Calculated properties

compound  system  functional  remark  core-level shift (CLS) of Al 2p from its mean binding energy at interior sites of the amorphous Al2O3 [eV]
amorphous Si3N4 capped with amorphous Al2O3  Al atom (bonded to 5 O at 1.80 to 1.91 Å; 5.3 Å into the amorphous Al2O3 from the interface) in a stack  r2SCAN ΔSCF on HSE06 geometries  atoms' shifts narrowly missed their lab check; one small model of the interface; the frozen core made Al's shifts 12% off in test molecules  -0.13